Computed values

Task: estimate the DFT-PBEsol result for the band of the antisymmetric C-H stretch of CH3 bonded to C (mixed with the C-H stretch of CH2 bonded to C and N; 13 modes per cell) at the reacting site after the step O-H* + Hf(NEt2)4 → O-Hf(NEt2)3* + HNEt2 on α-cristobalite SiO2(101) with 4.9 single silanols per nm² (1.6 nm² cell) (remark: not checked against measurements; the product may have lower forms).
Answer: infrared band strength per cell for out-of-plane polarisation 51 km/mol